First-principles data

A surface Zn atom (bonded to 4 O; 1.3 Å below the adsorbate-free surface's top heavy atom; one of 3 alike) beside reacted HCOOH (split into OH (on Zn) and CHO (on O and Zn)) on hydroxylated wurtzite ZnO(0001), with 5.6 bridging OH per nm² (coverage 0.92 per nm²) was studied in HSE06 ΔSCF on r2SCAN+rVV10 geometries (remark: the slab has an unscreened polarization field; the slab's own field lowers the top's lines by roughly 0.2 eV against the substrate's; its calibration, in a metal, may not carry over; other products may be lower), where its Zn 2p3/2 core ionization energy (relative to the vacuum level of the surface with no adsorbate, calibrated using one experimental peak) equals 1024.57 eV.